Relaxed structures from a DFT study of Au on Al's site at the Sb core of the 30° Shockley partial in AlSb (F-43m)

They can include metastable forms and reference structures, such as a clean host or a free molecule. Learned potentials proposed many of the starting structures, and made any amorphous part.

The defect in the dipole's cell (Al287AuSb288, charge +2), relaxed in r2SCAN:
576
Lattice="23.3494 -21.4254 1.0394 22.1577 21.4254 -0.9375 0 0 17.4789" pbc="T T T"
Sb 13.611 10.245 -0.414
Al 16.152 11.123 -0.273
Al 31.299 11.159 -0.321
Sb 18.734 6.691 -0.227
Sb 26.313 6.675 -0.183
Al 21.262 7.568 -0.185
Al 28.828 7.563 -0.237
Sb 21.23 10.242 -0.2
Sb 28.795 10.238 -0.24
Al 23.754 11.126 -0.191
Sb 16.181 13.807 -0.241
Al 18.718 14.692 -0.164
Al 26.274 14.694 -0.178
Al 26.389 4 -0.121
Sb 23.756 13.803 -0.149
Sb 18.791 17.372 -0.065
Sb 26.303 17.37 -0.087
Al 24.011 0.436 0.034
Al 16.647 0.473 0.014
Al 21.327 18.28 -0.041
Sb 14.192 -0.371 0.173
Al 29.277 -3.121 0.25
Sb 34.465 -3.917 0.413
Al 14.143 -3.07 0.374
Al 11.687 -6.811 0.533
Al 34.445 -6.622 0.517
Sb 11.721 -4.167 0.565
Sb 9.144 -7.607 0.657
Al 6.649 -3.14 0.786
Al 37.022 -3.075 0.908
Sb 6.691 -0.45 0.933
Al 4.24 0.492 1.051
Sb 44.895 -0.463 1.171
Al 42.395 0.447 1.242
Sb 4.594 3.148 1.314
Sb 37.195 -0.415 1.38
Al 7.161 4.022 1.381
Sb 7.229 6.698 1.482
Al 37.577 4.081 1.618
Sb 12.372 3.047 1.667
Sb 37.62 6.743 1.667
Al 9.786 7.537 1.68
Al 12.342 11.16 1.749
Sb 35.072 3.253 1.815
Sb 14.889 6.637 1.842
Al 32.587 7.625 1.811
Sb 32.568 10.287 1.839
Al 14.933 3.933 1.9
Sb 30.095 6.682 1.94
Al 17.432 7.54 1.944
Sb 17.418 10.225 1.924
Al 30.162 4.005 2.006
Sb 22.526 6.674 2.008
Al 25.048 7.56 2.002
Sb 25.015 10.236 1.991
Al 19.953 11.116 1.983
Al 27.534 11.125 1.952
Sb 19.971 13.798 2.024
Sb 27.529 13.801 1.991
Al 22.499 14.692 2.044
Sb 32.745 -0.459 2.118
Sb 20.077 3.113 2.056
Sb 27.656 3.108 2.067
Al 22.599 4 2.074
Sb 22.557 17.372 2.142
Al 25.08 18.282 2.12
Sb 10.432 -0.538 2.155
Sb 25.309 -0.457 2.215
Al 20.253 0.445 2.24
Al 27.82 0.434 2.178
Sb 17.752 -0.453 2.279
Sb 20.395 -18.298 2.398
Al 22.914 -17.387 2.354
Sb 22.991 -14.713 2.446
Al 25.519 -13.82 2.448
Sb 22.935 -4.013 2.375
Al 17.892 -3.124 2.412
Al 25.457 -3.129 2.378
Au 12.894 0.508 2.394
Al 17.972 -13.803 2.513
Sb 17.979 -11.133 2.544
Sb 25.547 -11.143 2.482
Al 28.08 -10.258 2.524
Al 20.497 -10.247 2.49
Sb 20.475 -7.574 2.473
Sb 28.074 -7.581 2.497
Al 22.996 -6.687 2.45
Sb 15.391 -4.028 2.527
Sb 30.568 -4.015 2.476
Al 33.093 -3.083 2.53
Al 15.427 -6.703 2.564
Al 30.608 -6.694 2.576
Al 35.055 0.714 2.629
Sb 33.165 -11.188 2.678
Al 12.935 -10.278 2.686
Sb 12.924 -7.612 2.728
Sb 35.714 -7.566 2.733
Al 10.425 -3.196 2.682
Al 7.884 -6.73 2.854
Sb 7.906 -4.057 2.925
Al 38.262 -6.711 2.973
Al 8.089 0.469 3.041
Sb 38.323 -4.029 3.07
Al 40.882 -3.15 3.164
Sb 3.074 -0.459 3.244
Al 0.58 0.46 3.307
Sb 41.148 -0.479 3.406
Al 38.649 0.397 3.521
Sb 8.459 3.09 3.557
Sb 38.799 3.098 3.757
Al 11.066 3.821 3.871
Sb 11.077 6.559 3.873
Al 36.365 7.616 3.871
Al 33.871 4.18 4.008
Sb 33.828 6.819 4.003
Al 13.602 7.522 4.006
Sb 13.607 10.224 3.954
Al 31.306 11.141 4.043
Sb 16.225 3.076 4.142
Sb 18.712 6.658 4.145
Al 28.831 7.568 4.128
Sb 28.795 10.241 4.127
Al 16.144 11.119 4.097
Sb 16.168 13.807 4.132
Sb 31.428 3.104 4.178
Al 18.764 3.979 4.214
Al 26.388 3.997 4.245
Sb 26.317 6.673 4.184
Al 21.243 7.55 4.184
Sb 21.223 10.228 4.169
Al 23.749 11.121 4.178
Sb 23.761 13.8 4.218
Al 18.706 14.689 4.21
Al 26.283 14.696 4.19
Al 31.526 0.406 4.328
Sb 23.875 3.108 4.268
Sb 18.768 17.37 4.317
Sb 26.336 17.376 4.277
Al 21.302 18.277 4.336
Sb 21.545 -0.455 4.414
Sb 29.025 -0.463 4.408
Al 16.385 0.411 4.414
Al 24.048 0.438 4.392
Sb 24.156 -18.288 4.537
Al 26.692 -17.38 4.547
Al 19.14 -17.397 4.596
Sb 26.777 -14.705 4.638
Al 21.73 -13.82 4.638
Sb 24.261 -7.577 4.644
Sb 19.16 -4.021 4.594
Sb 26.735 -4.022 4.586
Al 21.669 -3.127 4.554
Al 29.262 -3.127 4.627
Sb 13.897 -0.603 4.589
Sb 19.213 -14.719 4.684
Al 29.317 -13.82 4.699
Sb 21.751 -11.143 4.673
Sb 29.357 -11.139 4.722
Al 16.722 -10.254 4.741
Al 24.276 -10.254 4.664
Sb 16.702 -7.586 4.735
Al 19.215 -6.693 4.662
Al 26.791 -6.697 4.668
Sb 14.213 -11.154 4.84
Al 31.901 -10.261 4.838
Sb 31.918 -7.564 4.783
Sb 34.484 -3.915 4.776
Al 14.141 -3.23 4.752
Al 11.625 -6.7 4.9
Al 34.451 -6.623 4.883
Sb 11.597 -4.006 4.93
Sb 9.127 -7.615 5.023
Al 6.703 -3.154 5.152
Al 35.113 0.713 5.244
Al 37.063 -3.108 5.258
Sb 6.935 -0.474 5.278
Al 4.417 0.46 5.396
Sb 44.814 -0.464 5.567
Al 42.315 0.449 5.649
Sb 37.429 -0.482 5.728
Sb 4.623 3.132 5.677
Al 7.179 4.012 5.741
Sb 7.241 6.689 5.843
Al 37.601 4.084 5.956
Sb 37.627 6.745 6.038
Al 9.801 7.514 6.031
Sb 35.114 3.23 6.14
Al 12.343 11.156 6.114
Sb 12.389 2.994 6.165
Sb 14.89 6.64 6.221
Al 32.578 7.63 6.214
Sb 32.563 10.288 6.222
Al 14.927 3.953 6.297
Al 30.151 4.008 6.343
Sb 30.087 6.683 6.309
Al 17.428 7.542 6.313
Sb 17.42 10.225 6.29
Al 27.525 11.109 6.323
Sb 20.071 3.107 6.416
Sb 27.646 3.106 6.437
Al 22.594 3.994 6.439
Sb 22.522 6.668 6.374
Al 25.044 7.552 6.367
Sb 25.007 10.226 6.359
Al 19.953 11.114 6.35
Sb 19.976 13.795 6.389
Sb 27.512 13.78 6.365
Al 22.503 14.691 6.408
Sb 32.962 -0.4 6.473
Sb 22.563 17.371 6.5
Al 25.086 18.285 6.476
Sb 17.756 -0.466 6.58
Sb 25.276 -0.462 6.607
Al 20.258 0.439 6.569
Al 27.777 0.433 6.579
Al 22.9 -17.386 6.729
Sb 20.377 -18.297 6.774
Sb 22.984 -14.71 6.818
Al 25.512 -13.812 6.821
Al 22.992 -6.69 6.826
Sb 22.931 -4.016 6.755
Sb 30.593 -3.994 6.84
Al 17.894 -3.134 6.771
Al 25.452 -3.132 6.753
Al 12.66 0.374 6.785
Al 17.977 -13.8 6.882
Sb 17.979 -11.131 6.922
Sb 25.547 -11.135 6.852
Al 28.082 -10.251 6.896
Al 20.496 -10.247 6.864
Sb 20.472 -7.574 6.852
Sb 28.083 -7.571 6.866
Al 15.44 -6.748 6.941
Al 30.62 -6.679 6.942
Sb 15.412 -4.088 6.911
Al 33.124 -3.05 6.886
Sb 33.171 -11.206 7.034
Al 12.933 -10.292 7.026
Sb 12.925 -7.633 7.029
Sb 35.71 -7.568 7.103
Al 7.865 -6.766 7.232
Al 10.375 -3.285 7.226
Sb 7.861 -4.107 7.327
Al 38.254 -6.71 7.353
Sb 38.303 -4.025 7.467
Al 40.859 -3.141 7.548
Sb 3.107 -0.455 7.548
Al 0.612 0.461 7.628
Al 7.993 0.487 7.573
Sb 10.361 -0.667 7.829
Sb 41.052 -0.462 7.83
Sb 8.454 3.114 7.941
Al 38.544 0.471 7.978
Sb 38.779 3.147 8.142
Al 36.361 7.62 8.24
Al 11.058 3.904 8.276
Sb 11.065 6.606 8.261
Sb 13.609 10.238 8.324
Al 33.868 4.058 8.353
Sb 33.852 6.729 8.363
Al 13.601 7.543 8.377
Al 31.292 11.141 8.417
Sb 16.268 3.103 8.517
Sb 31.393 3.131 8.536
Sb 18.724 6.677 8.513
Al 28.823 7.554 8.502
Sb 21.225 10.235 8.54
Sb 28.787 10.227 8.499
Al 16.15 11.121 8.465
Al 23.75 11.12 8.548
Sb 16.18 13.805 8.497
Al 31.612 0.468 8.616
Sb 23.868 3.106 8.638
Al 18.793 4.003 8.583
Al 26.384 3.995 8.616
Sb 26.307 6.668 8.556
Al 21.253 7.558 8.553
Sb 23.752 13.798 8.589
Al 18.717 14.691 8.575
Al 26.27 14.688 8.561
Sb 26.298 17.365 8.65
Sb 29.105 -0.454 8.74
Sb 18.789 17.371 8.674
Al 21.325 18.279 8.701
Sb 21.491 -0.454 8.792
Al 16.569 0.448 8.771
Al 24.004 0.434 8.773
Sb 24.165 -18.289 8.898
Al 26.701 -17.383 8.904
Al 21.655 -3.125 8.927
Sb 14.115 -0.501 8.882
Al 19.136 -17.39 8.976
Sb 26.782 -14.708 8.998
Al 21.729 -13.818 9.011
Sb 21.754 -11.142 9.045
Al 24.279 -10.251 9.036
Sb 24.268 -7.575 9.014
Al 19.2 -6.691 9.037
Al 26.797 -6.691 9.036
Sb 19.143 -4.016 8.972
Sb 26.746 -4.014 8.953
Al 29.276 -3.122 8.989
Sb 19.21 -14.712 9.059
Al 29.324 -13.83 9.063
Sb 29.359 -11.147 9.088
Al 16.711 -10.265 9.123
Sb 16.69 -7.597 9.13
Sb 31.915 -7.573 9.148
Al 14.145 -3.178 9.074
Sb 14.19 -11.136 9.216
Al 31.904 -10.271 9.198
Sb 34.464 -3.919 9.15
Al 11.685 -6.867 9.262
Al 34.445 -6.625 9.254
Sb 11.712 -4.239 9.282
Sb 9.134 -7.63 9.393
Al 6.644 -3.148 9.525
Al 37.021 -3.076 9.646
Sb 6.692 -0.456 9.689
Al 4.243 0.489 9.794
Sb 44.892 -0.464 9.917
Al 42.392 0.446 9.983
Sb 37.195 -0.416 10.12
Sb 4.602 3.146 10.053
Al 7.172 4.015 10.121
Sb 7.234 6.694 10.222
Al 37.575 4.083 10.36
Sb 37.618 6.745 10.411
Al 9.79 7.541 10.412
Sb 12.437 3.067 10.527
Al 12.343 11.164 10.485
Sb 35.071 3.254 10.555
Sb 14.908 6.678 10.587
Al 32.586 7.624 10.551
Sb 32.567 10.284 10.58
Al 14.965 4 10.664
Al 30.162 4.004 10.744
Sb 22.524 6.672 10.747
Sb 30.094 6.68 10.679
Al 17.444 7.564 10.684
Al 25.045 7.557 10.741
Sb 17.427 10.243 10.663
Sb 25.011 10.231 10.73
Al 19.96 11.126 10.722
Al 27.529 11.116 10.691
Sb 27.521 13.789 10.729
Sb 10.434 -0.666 10.752
Sb 20.074 3.115 10.792
Sb 27.655 3.107 10.805
Al 22.598 3.998 10.811
Sb 19.977 13.806 10.764
Al 22.504 14.696 10.784
Sb 25.311 -0.458 10.95
Sb 32.746 -0.459 10.857
Al 27.823 0.434 10.915
Sb 22.562 17.375 10.882
Al 25.086 18.283 10.861
Sb 17.731 -0.449 11.02
Al 12.823 0.448 11
Al 20.239 0.446 10.975
Sb 20.393 -18.299 11.138
Al 22.911 -17.387 11.094
Sb 22.936 -4.014 11.118
Al 25.459 -3.13 11.119
Sb 22.99 -14.713 11.185
Al 25.518 -13.819 11.187
Sb 25.547 -11.143 11.221
Al 20.495 -10.247 11.233
Sb 20.474 -7.574 11.218
Sb 28.075 -7.58 11.234
Al 22.996 -6.688 11.192
Sb 30.569 -4.016 11.213
Al 17.88 -3.121 11.153
Al 17.971 -13.803 11.26
Sb 17.978 -11.133 11.299
Al 28.08 -10.257 11.262
Al 15.42 -6.702 11.315
Al 30.61 -6.695 11.309
Sb 15.379 -4.027 11.276
Al 33.094 -3.083 11.268
Sb 33.166 -11.187 11.411
Al 12.933 -10.279 11.432
Al 10.404 -3.275 11.392
Al 35.055 0.715 11.369
Sb 12.918 -7.615 11.478
Sb 35.715 -7.563 11.47
Al 7.874 -6.752 11.591
Al 38.262 -6.709 11.711
Sb 7.888 -4.088 11.659
Sb 38.323 -4.027 11.809
Al 8.16 0.461 11.753
Al 40.882 -3.15 11.903
Sb 3.082 -0.46 11.99
Al 0.587 0.459 12.049
Sb 41.147 -0.479 12.148
Al 38.648 0.397 12.261
Sb 8.492 3.09 12.289
Sb 38.798 3.098 12.497
Al 11.075 3.915 12.639
Sb 11.071 6.617 12.627
Al 36.365 7.621 12.615
Al 33.871 4.182 12.749
Sb 33.828 6.821 12.744
Al 13.607 7.552 12.746
Sb 13.61 10.246 12.695
Al 16.149 11.132 12.836
Al 31.31 11.149 12.784
Sb 16.257 3.117 12.892
Sb 31.428 3.105 12.918
Sb 18.724 6.678 12.885
Sb 26.32 6.675 12.923
Al 21.254 7.561 12.924
Al 28.834 7.573 12.868
Sb 21.23 10.239 12.909
Sb 28.798 10.246 12.867
Al 23.756 11.127 12.918
Sb 16.172 13.818 12.872
Al 18.71 14.695 12.95
Al 26.291 14.701 12.93
Sb 23.879 3.111 13.005
Al 18.793 4.002 12.959
Al 26.391 4 12.983
Sb 23.769 13.807 12.958
Sb 26.349 17.382 13.017
Sb 21.553 -0.452 13.139
Sb 29.026 -0.464 13.146
Al 24.055 0.44 13.125
Al 31.527 0.407 13.066
Sb 18.772 17.375 13.057
Al 21.307 18.278 13.076
Al 16.41 0.455 13.173
Sb 24.157 -18.288 13.274
Al 19.139 -17.399 13.336
Al 26.693 -17.38 13.282
Sb 19.153 -4.016 13.334
Sb 26.737 -4.021 13.325
Al 21.666 -3.123 13.293
Sb 13.879 -0.451 13.323
Sb 19.215 -14.721 13.426
Sb 26.777 -14.705 13.375
Al 21.732 -13.821 13.377
Al 29.316 -13.817 13.433
Sb 21.754 -11.143 13.413
Al 24.278 -10.254 13.403
Sb 24.264 -7.578 13.384
Al 19.211 -6.688 13.403
Al 26.793 -6.696 13.407
Al 14.099 -3.118 13.446
Al 29.264 -3.128 13.365
Sb 29.358 -11.135 13.458
Al 16.716 -10.239 13.492
Sb 16.692 -7.564 13.492
Sb 31.918 -7.557 13.519
Sb 34.485 -3.913 13.516
Sb 14.211 -11.146 13.589
Al 31.899 -10.25 13.567
Al 11.624 -6.668 13.645
Al 34.453 -6.619 13.621
Sb 11.587 -3.967 13.678
Sb 9.132 -7.607 13.764
Al 6.719 -3.15 13.891
Al 37.064 -3.108 13.997
Sb 6.989 -0.469 14.002
Al 35.112 0.714 13.985
Al 4.455 0.457 14.126
Sb 44.818 -0.464 14.308
Al 42.317 0.449 14.389
Sb 4.626 3.132 14.409
Sb 37.427 -0.482 14.469
Al 7.176 4.016 14.46
Sb 7.24 6.697 14.575
Al 37.601 4.083 14.696
Sb 37.628 6.744 14.777
Al 9.785 7.565 14.763
Sb 12.394 3.059 14.907
Sb 35.113 3.231 14.88
Al 12.343 11.169 14.855
Al 14.943 3.985 15.041
Sb 14.899 6.668 14.959
Sb 30.09 6.689 15.049
Al 32.581 7.639 14.955
Sb 17.426 10.239 15.029
Sb 32.567 10.299 14.964
Al 30.153 4.012 15.083
Sb 22.532 6.678 15.115
Al 17.438 7.559 15.053
Al 25.052 7.561 15.107
Sb 25.015 10.235 15.1
Al 19.96 11.123 15.09
Al 27.534 11.12 15.063
Sb 19.981 13.803 15.129
Sb 27.524 13.793 15.106
Al 22.508 14.696 15.148
Sb 32.96 -0.399 15.214
Sb 20.091 3.12 15.158
Sb 27.648 3.109 15.176
Al 22.611 4.004 15.18
Sb 22.571 17.376 15.24
Al 25.096 18.288 15.214
Sb 17.8 -0.453 15.297
Sb 25.278 -0.46 15.344
Al 27.779 0.434 15.317
Al 20.291 0.453 15.299
Sb 20.38 -18.298 15.512
Al 22.902 -17.386 15.466
Sb 22.932 -4.014 15.491
Al 17.884 -3.119 15.508
Al 25.453 -3.13 15.491
Sb 22.987 -14.711 15.556
Al 17.978 -13.8 15.621
Al 25.514 -13.811 15.559
Sb 25.549 -11.135 15.591
Al 20.498 -10.246 15.603
Al 28.084 -10.249 15.634
Sb 20.473 -7.573 15.589
Sb 28.085 -7.569 15.605
Al 22.994 -6.689 15.563
Sb 15.367 -3.984 15.634
Sb 30.594 -3.993 15.58
Al 33.125 -3.049 15.626
Al 12.697 0.466 15.591
Sb 17.98 -11.129 15.661
Al 15.418 -6.672 15.679
Al 30.622 -6.677 15.681
Sb 33.163 -11.169 15.776
Al 12.933 -10.266 15.771
Sb 12.919 -7.598 15.778
Sb 35.711 -7.558 15.844
Al 7.877 -6.745 15.972
Al 10.384 -3.205 15.988
Al 38.257 -6.705 16.094
Sb 7.883 -4.083 16.071
Sb 38.306 -4.021 16.208
Al 40.862 -3.139 16.287
Sb 3.123 -0.452 16.275
Al 8.027 0.495 16.314
Al 0.623 0.462 16.363
Sb 41.053 -0.461 16.569
Sb 10.406 -0.598 16.661
Al 38.545 0.47 16.718
Sb 8.43 3.134 16.669
Sb 38.781 3.145 16.881
Al 11.008 3.971 16.971
Sb 11.054 6.66 16.986
Al 36.362 7.623 16.977
Al 33.869 4.06 17.093
Sb 33.853 6.732 17.102
Al 13.603 7.55 17.116
Sb 16.297 3.122 17.243
Sb 31.393 3.133 17.276
Al 18.815 4.021 17.324
Al 31.61 0.469 17.356
Sb 23.874 3.109 17.38
Sb 21.5 -0.45 17.53
Sb 29.103 -0.452 17.482
Sb 24.167 -18.288 17.635
Al 26.703 -17.383 17.638
Al 19.139 -17.392 17.713
Sb 26.782 -14.708 17.736
Al 21.731 -13.819 17.749
Sb 19.142 -4.013 17.701
Sb 26.746 -4.013 17.692
Al 21.655 -3.122 17.662
Sb 19.213 -14.714 17.795
Al 29.324 -13.828 17.798
Sb 21.757 -11.142 17.782
Sb 29.358 -11.144 17.827
Al 24.281 -10.251 17.774
Sb 16.685 -7.576 17.846
Sb 24.27 -7.575 17.752
Al 19.202 -6.687 17.771
Al 26.799 -6.69 17.775
Al 31.899 -10.261 17.945
Al 16.709 -10.25 17.851
Sb 31.913 -7.565 17.894
Sb 14.192 -11.131 17.95
